Simulation summary

the reaction MoCp2Cl2(g) + 6 H2(g) → Mo(s) + 5 C2H4(g) + 2 HCl(g); CCSD(T) with measured sublimation enthalpies; ΔH_rxn(298 K) 0.64 eV